DFT results

Task: estimate the HISS result for the oxygen vacancy (V_O) in cubic Sc₂O₃ (net magnetization 1 μB (q = +1), 0 μB (q = 0)) (remark: such barriers missed their lab check, and real ones can be far lower).
Answer: classical electron capture barrier at charge +1 from the configuration coordinate diagram 0.24 eV and electron capture barrier from Marcus theory (initial charge state +1) 0.20 eV

Q: What does DFT-HSE06 give for a nickel-on-aluminum substitution (Ni_Al) in rhombohedral AlLaO₃ (R-3c) (net magnetization 0 μB (q = +1), 1 μB (q = 0)) (remark: from an extrapolated curve; such barriers missed their lab check, and real ones can be far lower)?
A: The classical electron capture barrier at charge +1 from the configuration coordinate diagram is 2.02 eV.

Q: What does DFT-r2SCAN give for Mn on B's site in BN (F-43m) (net spin 4 μB at charge 0 and 5 μB at charge -1) (remark: from an extrapolated curve; such barriers missed their lab check, and real ones can be far lower)?
A: The hole capture barrier Eb (classical, CCD, initial charge state q = -1) is 2.37 eV.

Q: What does DD-r2SCAN give for an antimony-on-boron substitution (Sb_B) in cubic BAs (net magnetization 1 μB (q = +1), 0 μB (q = 0)) (remark: from an extrapolated curve; such barriers missed their lab check, and real ones can be far lower)?
A: The hole capture barrier Eb (classical, CCD, initial charge state q = 0) is 2.26 eV.

Q: What does HISS give for the oxygen–hydrogen complex (O_N–Hᵢ) in β-Si₃N₄ (P6₃/m) (on N bonded to 3 Si at 1.74 Å on average, magnetization 1 μB per cell at charge -1 and 0 μB per cell at charge -2, not the lowest-energy form at charge -1) (remark: one charge is never the lowest (negative U); it has rearranged away from the named sites; the pair isn't bound at some charges; one vibration describes it poorly; such barriers missed their lab check, and real ones can be far lower)?
A: The classical electron capture barrier at charge -1 from the configuration coordinate diagram is 0.01 eV, the electron capture barrier from Marcus theory (initial charge state -1) is 0.00 eV and the non-radiative hole-capture barrier by Marcus theory, starting from charge state -2 is 0.75 eV.

Q: What does DFT-r2SCAN give for S on O's site next to interstitial H in β-Ga2O3 (C2/m) (on the O site with 3 Ga neighbours at a mean 1.91 Å, net spin 1 μB at charge +2 and 0 μB at charge +1) (remark: one charge is never the lowest (negative U); the pair isn't bound at some charges; the host also self-traps holes; from an extrapolated curve; such barriers missed their lab check, and real ones can be far lower)?
A: The hole capture barrier Eb (classical, CCD, initial charge state q = +1) is 0.15 eV and the non-radiative hole-capture barrier by Marcus theory, starting from charge state +1 is 0.16 eV.

Q: What does DFT-r2SCAN give for an indium-on-hafnium substitution (In_Hf) in ferroelectric orthorhombic HfO₂ (net magnetization 1 μB (q = -2), 0 μB (q = -3)) (remark: one charge is never the lowest (negative U); the same atoms are lower as another defect; one vibration describes it poorly; such barriers missed their lab check, and real ones can be far lower)?
A: The classical electron capture barrier at charge -2 from the configuration coordinate diagram is 0.20 eV.

Task: estimate the HISS result for a gold-on-gallium substitution (Au_Ga) in GaAs (net magnetization 3 μB (q = +1), 2 μB (q = 0)) (remark: the spin is unsure; such barriers missed their lab check, and real ones can be far lower).
Answer: hole capture barrier Eb (classical, CCD, initial charge state q = 0) 0.02 eV and non-radiative hole-capture barrier by Marcus theory, starting from charge state 0 0.02 eV

Q: What does DFT-r2SCAN give for a rhenium-on-titanium substitution (Re_Ti) in tetragonal TiSrO₃ (net magnetization 1 μB (q = +2), 2 μB (q = +1)) (remark: the carrier changes its orbital on the way; depends on the cell's size; may include a distortion of the host itself; from an extrapolated curve; such barriers missed their lab check, and real ones can be far lower)?
A: The classical electron capture barrier at charge +2 from the configuration coordinate diagram is 0.01 eV and the hole capture barrier Eb (classical, CCD, initial charge state q = +1) is 0.42 eV.

Q: What does HISS give for Be on Ga's site next to Mg on Ga's site in wurtzite GaN (P63mc) (net spin 1 μB at charge +1 and 0 μB at charge 0) (remark: one charge is never the lowest (negative U); the spin is unsure; such barriers missed their lab check, and real ones can be far lower)?
A: The classical electron capture barrier at charge +1 from the configuration coordinate diagram is 1.02 eV, the electron capture barrier from Marcus theory (initial charge state +1) is 0.76 eV, the hole capture barrier Eb (classical, CCD, initial charge state q = 0) is 0.04 eV and the non-radiative hole-capture barrier by Marcus theory, starting from charge state 0 is 0.03 eV.

Q: What does DFT-r2SCAN give for the tellurium vacancy (V_Te) in CdTe (net magnetization 1 μB (q = +1), 0 μB (q = 0)) (remark: one charge is never the lowest (negative U); one vibration describes it poorly; from an extrapolated curve; such barriers missed their lab check, and real ones can be far lower)?
A: The hole capture barrier Eb (classical, CCD, initial charge state q = 0) is 0.07 eV.

Task: estimate the DFT-r2SCAN result for interstitial Pt in α-Al2O3 (R-3c) (net spin 0 μB at charge +2 and 1 μB at charge +1) (remark: such barriers missed their lab check, and real ones can be far lower).
Answer: classical electron capture barrier at charge +2 from the configuration coordinate diagram 1.27 eV, electron capture barrier from Marcus theory (initial charge state +2) 0.75 eV, hole capture barrier Eb (classical, CCD, initial charge state q = +1) 0.29 eV and non-radiative hole-capture barrier by Marcus theory, starting from charge state +1 0.17 eV

Q: What does DFT-r2SCAN give for the phosphorus–vacancy complex (P_Si–V_Ge) in zinc-blende SiGe (ordered-alloy cell, N↑ − N↓ equivalent to 1 μB with defect charge 0 and 0 μB with defect charge -1) (remark: the same atoms are lower as another defect; the carrier changes its orbital on the way; from an extrapolated curve; such barriers missed their lab check, and real ones can be far lower)?
A: The classical electron capture barrier at charge 0 from the configuration coordinate diagram is 1.90 eV, the electron capture barrier from Marcus theory (initial charge state 0) is 0.05 eV, the hole capture barrier Eb (classical, CCD, initial charge state q = -1) is 0.00 eV and the non-radiative hole-capture barrier by Marcus theory, starting from charge state -1 is 0.00 eV.

Task: estimate the HISS result for Cu on Ti's site in rutile TiO2 (P42/mnm) (net spin 5 μB at charge +2 and 4 μB at charge +1, in a metastable form at charge +1) (remark: the same atoms are lower as another defect; depends on the cell's size; from an extrapolated curve; such barriers missed their lab check, and real ones can be far lower).
Answer: classical electron capture barrier at charge +2 from the configuration coordinate diagram 1.49 eV and electron capture barrier from Marcus theory (initial charge state +2) 0.75 eV

Task: estimate the HISS result for the boron–magnesium complex (B_C–Mg_Si) in 4H-SiC (P6₃mc) (C(k) and Si(k) sites, spin moment 2 μB in the +1 charge state and 1 μB in the 0 charge state, with the 0 state in a metastable geometry) (remark: one charge is never the lowest (negative U); from an extrapolated curve; such barriers missed their lab check, and real ones can be far lower).
Answer: classical electron capture barrier at charge +1 from the configuration coordinate diagram 0.23 eV

Q: What does HISS give for the zinc–vacancy complex (Zn_In–V_In) in cubic In₂O₃ (6-fold O-coordinated In site (mean distance 2.18 Å) and 6-fold O-coordinated In site (mean distance 2.19 Å), total magnetic moment 0 μB for q = -2 and 1 μB for q = -3, metastable configuration for q = -2) (remark: one charge is never the lowest (negative U); a lower electronic state was found; the pair isn't bound at some charges; one vibration describes it poorly; the host also self-traps holes; such barriers missed their lab check, and real ones can be far lower)?
A: The hole capture barrier Eb (classical, CCD, initial charge state q = -3) is 0.25 eV.